{"compound": "trigonal Ta3MoN2", "space_group": "No. 164", "system": "25% unlike-species pairs, P-3m1 ordering", "method": "PET-OMAD-S (machine-learned potential)", "GH [GPa]": 94.60, "VRH Young's modulus [GPa]": 254.4, "maximum phonon frequency at Γ (simulation cell) [cm^-1]": 585.6, "ΔE relative to the P3m1 configuration [meV per atom]": 0.003, "Poisson's ratio (Voigt–Reuss–Hill average)": 0.345, "polycrystalline longitudinal sound velocity [km s⁻¹]": 5.266}
{"compound": "tetragonal MgZn2WN4", "space_group": "No. 121", "method": "PET-MAD-S 1.6 (machine-learned potential)", "GH [GPa]": 68.29, "VRH Young's modulus [GPa]": 176.7, "elastic modulus C11 [GPa]": 207.7, "elastic modulus C12 [GPa]": 109.4, "elastic modulus C13 [GPa]": 115.6, "elastic modulus C33 [GPa]": 191.4}
{"compound": "tetragonal ordered Mg0.2Cd0.4Hg0.4Se", "space_group": "No. 119", "method": "PET-OMAD-S (machine-learned potential)", "GH [GPa]": 13.45, "VRH Young's modulus [GPa]": 36.98, "elastic modulus C11 [GPa]": 71.87, "elastic modulus C12 [GPa]": 32.02, "elastic modulus C13 [GPa]": 44.11, "elastic modulus C33 [GPa]": 57.54}
{"compound": "cubic ZnRh7", "space_group": "No. 225", "method": "r2SCAN", "GH [GPa]": 133.6, "VRH Young's modulus [GPa]": 341.9, "elastic modulus C11 [GPa]": 383.1, "elastic modulus C12 [GPa]": 196.5, "elastic modulus C44 [GPa]": 169.9, "Poisson's ratio (Voigt–Reuss–Hill average)": 0.280}
{"compound": "trigonal Ba2SnTe3", "space_group": "No. 164", "method": "PBEsol", "GH [GPa]": 18.81, "VRH Young's modulus [GPa]": 48.05, "elastic modulus C11 [GPa]": 58.65, "elastic modulus C12 [GPa]": 17.49, "elastic modulus C13 [GPa]": 29.63}
{"compound": "tetragonal Hf5Sb4", "space_group": "No. 87", "method": "PET-OMAD-S (machine-learned potential)", "GH [GPa]": 28.79, "VRH Young's modulus [GPa]": 73.68, "elastic modulus C11 [GPa]": 80.53, "elastic modulus C12 [GPa]": 48.71, "elastic modulus C13 [GPa]": 41.52, "elastic modulus C33 [GPa]": 78.05}
{"compound": "trigonal zinc hexafluorotitanate", "space_group": "No. 163", "method": "PBEsol", "GH [GPa]": 30.08, "VRH Young's modulus [GPa]": 67.40, "elastic modulus C11 [GPa]": 53.75, "elastic modulus C12 [GPa]": 5.41, "elastic modulus C13 [GPa]": 17.14}
{"compound": "orthorhombic ordered YSc0.5In0.5N2", "space_group": "No. 69", "method": "PET-OMat-S (machine-learned potential)", "GH [GPa]": 103.0, "VRH Young's modulus [GPa]": 255.2, "maximum phonon frequency at Γ (simulation cell) [cm^-1]": 548.9, "ΔE relative to the Pmmm configuration [meV per atom]": -15.82, "Poisson's ratio (Voigt–Reuss–Hill average)": 0.239, "polycrystalline longitudinal sound velocity [km s⁻¹]": 7.054}
{"compound": "monoclinic ordered K0.4Na0.6Br", "space_group": "No. 12", "method": "PET-MAD-S 1.6+D3(BJ) (machine-learned potential)", "GH [GPa]": 10.60, "VRH Young's modulus [GPa]": 26.87, "Poisson's ratio (Voigt–Reuss–Hill average)": 0.267, "polycrystalline longitudinal sound velocity [km s⁻¹]": 3.313, "transverse acoustic velocity vT in polycrystalline form [km s⁻¹]": 1.868, "Debye temperature ΘD from the average sound velocity [K]": 199.4}
{"compound": "tetragonal MgCoNi2B", "space_group": "No. 123", "method": "r2SCAN", "GH [GPa]": 88.65, "VRH Young's modulus [GPa]": 227.2, "elastic modulus C11 [GPa]": 372.4, "elastic modulus C12 [GPa]": 66.36, "elastic modulus C13 [GPa]": 73.29, "elastic modulus C33 [GPa]": 389.8}
{"compound": "Ti3Nb2Mo2", "space_group": "C2/m", "method": "MACE-MPA-0 (machine-learned potential)", "GH [GPa]": 34.31, "VRH Young's modulus [GPa]": 95.52, "Poisson's ratio (Voigt–Reuss–Hill average)": 0.392, "polycrystalline longitudinal sound velocity [km s⁻¹]": 5.143, "transverse acoustic velocity vT in polycrystalline form [km s⁻¹]": 2.168, "Debye temperature ΘD from the average sound velocity [K]": 284.2}
{"compound": "BaPbRhGe2", "space_group": "I4mm", "method": "SevenNet-l3i5 (machine-learned potential)", "GH [GPa]": 17.36, "VRH Young's modulus [GPa]": 47.80, "elastic modulus C11 [GPa]": 98.22, "elastic modulus C12 [GPa]": 48.81, "elastic modulus C13 [GPa]": 51.70, "elastic modulus C33 [GPa]": 83.21}